DFT results

Compound  Symmetry  Theory  Elastic tensor component C45 [GPa]  Elastic tensor component C46 [GPa]  Elastic tensor component C56 [GPa]
Au5Si  P1  DFT (r2SCAN)  4.3  -1.6  2.5